Calculated properties

1. BaAl3GaO7 (space group P63, #173): PBEsol bulk modulus K 156 GPa
2. Ba8Sr6Ir (space group R-3, #148): PBEsol formation energy -0.06 eV atom⁻¹
3. Rb2AsSnH (space group P21/m): HSE06 theoretical energy band gap 1.08 eV
4. LaPtGe2 (space group P21/m, #11), Ga_Ge defect (3-fold site), 1 in 16: HSE06 DOS near EF (about ±0.4 eV) 0.313 states/eV per atom
5. Ca3AlO (space group Pm-3m, #221), Na_Ca defect, 1 in 24: r²SCAN (remark: doubtful) ΔE_sub 1.21 eV
6. Sr2Zn3O5 (space group Immm): MACE-MPA-0 (machine-learned potential) bulk modulus K 106 GPa
7. In2GaP3 (space group R3, #146), V_P (q = 0) defect (site 1 of 4), 24-atom cell, from the pure elements: PBEsol+D3(BJ) (remark: doubtful: it includes the strain energy of another functional's geometry) defect formation energy 2.29 eV
8. FeCo3Pt4 (space group I4/mmm, #139), Cu_Co defect (next to 4 Co and 8 Pt), 1 in 12: r²SCAN (remark: doubtful: it includes the strain energy of another functional's geometry) ΔE_sub 0.09 eV
9. In2TiO3 (space group Pnma, #62), (100)-oriented surface, 6.0 Å film: PBEsol E_vac − E_VBM 4.54 eV
10. ordered Mg0.5Cd0.5S0.5Se0.5 (space group Pm, #6), (010)-oriented surface, 14.6 Å film: HSE12 electron affinity (EA) 3.61 eV
11. HfZrMoIr (space group F-43m, #216), (110)-oriented surface, 9.2 Å film: LDA (remark: doubtful: it includes the strain energy of another functional's geometry) surface energy γ 2.75 J/m²
12. HgTe (mercuric telluride) (space group F-43m, #216): MS-PBEl theoretical gap between the highest occupied and lowest unoccupied levels 0.000 eV
13. Sr2NbN3 (space group C2/c), (001) surface, 6.2 Å film: PBEsol E_vac − E_VBM 3.88 eV
14. RhPdAgIn (space group F-43m, #216): r²SCAN-L theoretical energy band gap 0.00 eV
15. KZn4P3 (space group R-3m, #166), Ga_Zn defect (4-fold site), 1 in 16: r²SCAN lattice parameter a 4.032 Å, cell parameter along the c axis 34.17 Å, average nearest-neighbor distance at the 4-coordinate dopant site 2.466 Å, per-atom volume change ΔV/V0 0.646 %
16. CoPt2Al4 (space group R-3m, #166), (0001)-oriented surface, 20.3 Å film: r²SCAN+SOC (remark: doubtful) work function φ 4.28 eV
17. Ca2Pd4InSn (space group P-3m1, #164): rMS-RPBEl (remark: doubtful: it includes the strain energy of another functional's geometry) formation energy -0.68 eV atom⁻¹
18. PtNiAl2 (space group I-4m2, #119): LDA DOS near EF (about ±0.4 eV) 0.268 states/eV per atom
19. NaLiTe (space group Pnma, #62), (010)-oriented surface, 4.6 Å film: rSCAN theoretical smallest valence-to-conduction band gap at the same k-point 2.406 eV
20. ordered Sr3Al0.5In0.5O (space group Fm-3m, #225): AM05 (remark: doubtful: it includes the strain energy of another functional's geometry) formation energy -1.19 eV atom⁻¹
21. NaBS2 (sodium metathioborate) (space group R-3c, #167), Sb_S defect (2-fold site), 1 in 24: r²SCAN+D3(BJ)-ATM total magnetization of the cell 1 μB, largest on-site spin moment 0.183 μB
22. Ra2Si (space group Fm-3m), (110) surface, 11.4 Å film: HSE12s electron affinity (EA) 2.37 eV
23. TiV6Mn2 (space group C2/m, #12): MACE-MPA-0 (machine-learned potential) lowest optical-branch frequency at the BZ center (negative for an imaginary mode) 92.43 cm^-1
24. PdTl2F6 (space group P-3m1): HISS theoretical energy band gap 4.17 eV